HSE06 run on AlZn2SbO6 [R3, no. 146], using the ScZn2SbO6 cell parameters (remark: doubtful) finished: orientationally averaged effective hole mass (harmonic average) = 3.054 m0
HLE16 run on lithium barium orthosilicate [I-42m, no. 121] (remark: doubtful) finished: orientationally averaged effective hole mass (harmonic average) = 1.611 m0
HSE06+D3(BJ) run on C3H7NO2Te [P2_12_12_1, no. 19] (remark: doubtful) finished: orientationally averaged effective hole mass (harmonic average) = 5.747 m0
r2SCAN+rVV10 run on C8H8OSe2 [P-1], at 2 GPa finished: orientationally averaged effective hole mass (harmonic average) = 2.052 m0
r2SCAN run on alpha-SrSiO3 [C2/c], -1.2% uniaxial strain along [010] (remark: doubtful) finished: orientationally averaged effective hole mass (harmonic average) = 4.036 m0
LDA run on Ge4SeTe3 [Pm] finished: orientationally averaged effective hole mass (harmonic average) = 0.167 m0
PBEsol run on Li2TlAsS4 [I-42m, no. 121], +1.5% isotropic strain within the (100) plane (remark: doubtful) finished: orientationally averaged effective hole mass (harmonic average) = 0.705 m0
PBEsol run on Tl2SnSe3 [P-1, no. 2] finished: orientationally averaged effective hole mass (harmonic average) = 0.322 m0